Calculated properties

Within DFT-PBE, the H$_{2}$P–Si–Si(O)(O)–OH surface dimer is found to have a strain and crowding energy of 0.46 eV per dimer and an ionisation energy of 4.75 eV.
H2P–Si–Si–F dimers was studied in DFT-PBE, where its strain and crowding energy equals 0.06 eV per dimer and its ionisation energy equals 5.29 eV.
Within DFT-PBE, a +1% strained surface of H$_{3}$C–Si–NH–Si–CH$_{3}$ dimers is found to have a strain and crowding energy of 0.81 eV per dimer and an ionisation energy of 3.45 eV.
the Si–NH–Si dimer with H$_{2}$N on the left Si atom and Cl on the right was studied in DFT-PBE, where its strain and crowding energy equals 0.31 eV per dimer and its ionisation energy equals 4.61 eV.
Within DFT-PBE, a surface of H$_{3}$C–Si(O)(O)–Si–NH$_{2}$ dimers at a strain of −1.5% is found to have a strain and crowding energy of 1.04 eV per dimer and an ionisation energy of 3.71 eV.
Within DFT-PBE, HS–Si(O)–O–Si–CN dimers at +0.5% strain is found to have a strain and crowding energy of 0.87 eV per dimer and an ionisation energy of 6.25 eV.
Br–Si–Si–OH dimers was studied in DFT-PBE, where its strain and crowding energy equals 0.02 eV per dimer and its ionisation energy equals 4.97 eV.
Within DFT-PBE, the H$_{2}$N–Si–O–Si(NH)–H dimer under +1.5% strain is found to have a strain and crowding energy of 0.81 eV per dimer.
the mixed FSi–SiH dimer structure (ε = +0.5%) was studied in DFT-PBE, where its strain and crowding energy equals 0.13 eV per dimer and its ionisation energy equals 5.48 eV.
the HO–Si–O–Si–CCH dimer under +1.5% strain was studied in DFT-PBE, where its strain and crowding energy equals -0.09 eV per dimer.
Within DFT-PBE, the H$_{3}$C–Si–O–Si(NH)–CH$_{3}$ surface dimer is found to have a strain and crowding energy of 1.25 eV per dimer and an ionisation energy of 3.98 eV.
Within DFT-PBE, H–Si–O–Si(O)(O)–OCH3 dimers at +2% strain is found to have a strain and crowding energy of 0.17 eV per dimer and an ionisation energy of 4.06 eV.
Within DFT-PBE, H2N–Si–NH–Si(O)–F dimers at +0.5% strain is found to have a strain and crowding energy of 0.33 eV per dimer and an ionisation energy of 4.70 eV.
Within DFT-PBE, the Cl–Si(O)–NH–Si–Cl dimer at a strain of +1% is found to have a strain and crowding energy of 0.82 eV per dimer and an ionisation energy of 5.24 eV.
Within DFT-PBE, a +1.5%-strained surface of H$_{2}$N–Si–Si–F dimers is found to have a strain and crowding energy of 0.14 eV per dimer and an ionisation energy of 4.61 eV.
Within DFT-PBE, Cl–Si(O)(O)–Si–Br dimers at +1% strain is found to have a strain and crowding energy of 0.88 eV per dimer and an ionisation energy of 5.48 eV.
the H$_{3}$C–Si–Si–H dimer with O inserted into the dimer bond (+1.5% applied strain) was studied in DFT-PBE, where its strain and crowding energy equals 0.17 eV per dimer and its ionisation energy equals 4.32 eV.
Within DFT-PBE, a surface of HS–Si–NH–Si–Br dimers at an applied strain of +0.5% is found to have a strain and crowding energy of 0.75 eV per dimer.
the mixed FSi–SiBr dimer structure (ε = +1.5%) was studied in DFT-PBE, where its strain and crowding energy equals 0.16 eV per dimer and its ionisation energy equals 5.73 eV.
the −1% strained F-Si(O)(O)-Si-H surface dimer was studied in DFT-PBE, where its strain and crowding energy equals 0.72 eV per dimer and its ionisation energy equals 5.50 eV.
Within DFT-PBE, a dimerized surface with F–Si–Si(O)–CH$_{3}$ units at +1 percent applied strain is found to have a strain and crowding energy of 1.08 eV per dimer.
Within DFT-PBE, H2N–Si–O–Si(O)(O)–H dimers at +1% strain is found to have a strain and crowding energy of 0.28 eV per dimer and an ionisation energy of 4.34 eV.
Within DFT-PBE, the HO–Si–O–Si(NH)–F dimer under −1% strain is found to have a strain and crowding energy of 0.60 eV per dimer and an ionisation energy of 4.86 eV.
Within DFT-PBE, the H$_{3}$C–Si–O–Si(O)–NH$_{2}$ surface dimer is found to have a strain and crowding energy of 0.64 eV per dimer and an ionisation energy of 3.86 eV.
the S-bridged dimer of H-terminated Si (left) and OH-terminated Si(O) (right) was studied in DFT-PBE, where its strain and crowding energy equals 0.75 eV per dimer.
the HO–Si(NH)(O)–CH$_{2}$–Si–H dimer on a surface strained by −1% was studied in DFT-PBE, where its strain and crowding energy equals 1.28 eV per dimer and its ionisation energy equals 4.22 eV.
H–Si–NH–Si(O)(O)–SH dimers was studied in DFT-PBE, where its strain and crowding energy equals 0.54 eV per dimer and its ionisation energy equals 4.37 eV.
Within DFT-PBE, the F-Si-CH$_{2}$-Si(NH)(O)-H surface dimer at −1% strain is found to have a strain and crowding energy of 1.55 eV per dimer and an ionisation energy of 4.07 eV.
the oxygen-bridged dimer H-Si(O)(O)-O-Si-OH strained by +0.5% was studied in DFT-PBE, where its strain and crowding energy equals 0.20 eV per dimer and its ionisation energy equals 4.50 eV.
Within DFT-PBE, HCC–Si(NH)–Si–H dimers at −1% strain is found to have a strain and crowding energy of 1.19 eV per dimer and an ionisation energy of 3.67 eV.
Within DFT-PBE, Cl–Si–Si–H dimers at +1.5% strain is found to have a strain and crowding energy of 0.04 eV per dimer and an ionisation energy of 5.25 eV.
Within DFT-PBE, the NC–Si–O–Si–SH dimer under +2% strain is found to have a strain and crowding energy of 0.35 eV per dimer and an ionisation energy of 6.67 eV.